{"compound": "amorphous phase of ZnSnO3", "system": "reaction Sn-O + NH3 → Sn-NH2 + H-O of one molecule with one Sn-O bond, for a representative 2.04 Å bond between the Sn under attack (bound to 6 O) and the leaving-group O (bound to 2 Sn and 1 Zn, at 127° and 128° to the bond)", "method": "rev-vdW-DF2 on r2SCAN+rVV10 geometries", "remark": "the same calculation in r2SCAN+rVV10 missed its lab check on reaction energies; a learned potential made the glass; other bonds change too; the search is unsure in glasses with a metal; includes a lasting rearrangement of the glass", "reaction energy (from the free gas and the empty glass, negative if favourable) [eV]": 1.29}
{"compound": "Ge(111), with one H on each top Ge atom", "system": "etch step (*Ge)GeF3 + HF(g) + H2O(g) → *GeH + GeF4(g) + H2O(g) (HF breaking the last Ge-Ge back bond, with H2O as the proton's relay; once the site has reacted with 2 HF), 1.25 nm² cell", "method": "RPBE//r2SCAN+rVV10", "remark": "not checked against measurements; may include the relief of strain in an etched pit; other bonds change too; the product probably lies well above its usual form", "reaction energy (from the separated reactants to the separated products) [eV]": 0.74}